DFT results

PBEsol + harmonic transition-state theory on rescaled r2SCAN geometries and vibrations run on cubic Ni3Si (nickel silicide) (space group Pm-3m, no. 221), O hopping between interstitial positions, in 1 bar H2O + 1 bar H2, dilute limit assumed, compound phases excluded (remark: not checked against measurements) finished: common logarithm of the permeability coefficient in atoms per metre per second at 100 °C = -36.3, common logarithm of the permeability coefficient in atoms per metre per second at 400 °C = -10.9, common logarithm of the permeability coefficient in atoms per metre per second at 800 °C = 1.0
r2SCAN + harmonic transition-state theory run on orthorhombic NiSi (nickel silicide) (space group Pnma, no. 62), Cl hopping between interstitial positions, Cl on the Si site with that atom kicked out in the ground state, along the fastest diffusion direction, [010], HCl and H2 at 1 bar each, assuming a dilute solution and no compound formation (remark: not checked against measurements; the small cell strains the interstitial, raising its energy; the small cell strains the saddle, raising its energy; one saddle of the network is mostly a move of host atoms, with an assumed prefactor; an unconverged hop may be higher; a lower path may have been missed; reaching this path from the most stable site may cost more) finished: common logarithm of the permeability coefficient in atoms per metre per second at 100 °C = -81.1, common logarithm of the permeability coefficient in atoms per metre per second at 400 °C = -37.2, common logarithm of the permeability coefficient in atoms per metre per second at 800 °C = -16.8
PBEsol + harmonic transition-state theory on rescaled r2SCAN geometries and vibrations run on cubic Al3Sc intermetallic (space group Pm-3m, no. 221), B hopping between interstitial positions, in 1 bar B2H6 + 1 bar H2, dilute limit assumed, compound phases excluded (remark: not checked against measurements; beyond the dilute limit, so only a formal value) finished: common logarithm of the permeability coefficient in atoms per metre per second at 800 °C = 13.5
r2SCAN + harmonic transition-state theory run on Rh (space group Fm-3m), He migration by the interstitial mechanism, under 1 bar of He, as if the solution stayed dilute and no compound formed (remark: not checked against measurements; rough, as the barrier is comparable to kT) finished: common logarithm of the permeability coefficient in atoms per metre per second at 100 °C = -55.2, common logarithm of the permeability coefficient in atoms per metre per second at 400 °C = -23.4, common logarithm of the permeability coefficient in atoms per metre per second at 800 °C = -8.6
PBEsol + harmonic transition-state theory on rescaled r2SCAN geometries and vibrations run on cubic Al (space group Fm-3m, no. 225), N hopping between interstitial positions, in 1 bar NH3 + 1 bar H2, dilute limit assumed, compound phases excluded (remark: the same calculation in r2SCAN missed its lab check on diffusivities; beyond the dilute limit, so only a formal value) finished: common logarithm of the permeability coefficient in atoms per metre per second at 100 °C = 11.4, common logarithm of the permeability coefficient in atoms per metre per second at 400 °C = 17.2, common logarithm of the permeability coefficient in atoms per metre per second at 800 °C = 20.0
r2SCAN + harmonic transition-state theory run on orthorhombic TiSi2 (titanium silicide) (space group Fddd, no. 70), Cl hopping between interstitial positions, in its equilibrium configuration Cl kicks out a host Si and occupies its site, along the fastest diffusion direction [001] (a shortest, c longest), HCl and H2 partial pressures of 1 bar each, assuming a dilute solution and no compound formation (remark: not checked against measurements) finished: common logarithm of the permeability coefficient in atoms per metre per second at 100 °C = -59.4, common logarithm of the permeability coefficient in atoms per metre per second at 400 °C = -25.5, common logarithm of the permeability coefficient in atoms per metre per second at 800 °C = -9.7
RPBE + harmonic transition-state theory on rescaled r2SCAN geometries and vibrations run on hexagonal TaN (tantalum nitride) (space group P-6m2, no. 187), F hopping between interstitial positions, ∥ [001] (fastest axis), P_HF = P_H2 = 1 bar, dilute behavior assumed, formation of compound phases excluded (remark: not checked against measurements; a lower path may have been missed) finished: common logarithm of the permeability coefficient in atoms per metre per second at 100 °C = -84.4, common logarithm of the permeability coefficient in atoms per metre per second at 400 °C = -39.0, common logarithm of the permeability coefficient in atoms per metre per second at 800 °C = -17.9
r2SCAN+rVV10 + harmonic transition-state theory on rescaled r2SCAN geometries and vibrations run on W (space group Im-3m), S migration by the interstitial mechanism, under 1 bar of S2, as if the solution stayed dilute and no compound formed (remark: not checked against measurements; the barrier differs much at the rougher settings that chose the path) finished: common logarithm of the permeability coefficient in atoms per metre per second at 100 °C = -59.5, common logarithm of the permeability coefficient in atoms per metre per second at 400 °C = -25.5, common logarithm of the permeability coefficient in atoms per metre per second at 800 °C = -9.6
r2SCAN + harmonic transition-state theory run on cubic RuSi (ruthenium silicide) (space group Pm-3m, no. 221), C hopping between interstitial positions, in 1 bar CH4 + 1 bar H2, dilute limit assumed, compound phases excluded (remark: not checked against measurements) finished: common logarithm of the permeability coefficient in atoms per metre per second at 100 °C = -54.2, common logarithm of the permeability coefficient in atoms per metre per second at 400 °C = -17.5, common logarithm of the permeability coefficient in atoms per metre per second at 800 °C = -0.3
PBEsol + harmonic transition-state theory on rescaled r2SCAN geometries and vibrations run on tetragonal CuAl2 intermetallic (space group I4/mcm, no. 140), F hopping between interstitial positions, ∥ [001] (fastest axis), P_HF = P_H2 = 1 bar, dilute behavior assumed, formation of compound phases excluded (remark: not checked against measurements) finished: common logarithm of the permeability coefficient in atoms per metre per second at 100 °C = 15.9, common logarithm of the permeability coefficient in atoms per metre per second at 400 °C = 16.8, common logarithm of the permeability coefficient in atoms per metre per second at 800 °C = 17.2
r2SCAN+rVV10 + harmonic transition-state theory on rescaled r2SCAN geometries and vibrations run on hexagonal Ti (space group P63/mmc, no. 194), C hopping between interstitial positions, along the fastest axis, parallel to the (001) plane, CH4 and H2 partial pressures of 1 bar each, dilute-solution approximation, compound formation neglected (remark: the same calculation in r2SCAN missed its lab check on diffusivities; beyond the dilute limit, so only a formal value) finished: common logarithm of the permeability coefficient in atoms per metre per second at 100 °C = 16.3, common logarithm of the permeability coefficient in atoms per metre per second at 400 °C = 21.5, common logarithm of the permeability coefficient in atoms per metre per second at 800 °C = 24.2
r2SCAN + harmonic transition-state theory run on cubic Mo (space group Im-3m, no. 229), Cl hopping between interstitial positions, in 1 bar HCl + 1 bar H2, dilute limit assumed, compound phases excluded (remark: not checked against measurements) finished: common logarithm of the permeability coefficient in atoms per metre per second at 100 °C = -81.8, common logarithm of the permeability coefficient in atoms per metre per second at 400 °C = -37.8, common logarithm of the permeability coefficient in atoms per metre per second at 800 °C = -17.3
PBEsol + harmonic transition-state theory on rescaled r2SCAN geometries and vibrations run on cubic WN (tungsten nitride) (space group Pm-3m, no. 221), H hopping between interstitial positions, tunneling neglected, 1 bar H2, assuming a dilute solution and no compound formation (remark: not checked against measurements; beyond the dilute limit, so only a formal value) finished: common logarithm of the permeability coefficient in atoms per metre per second at 100 °C = -0.6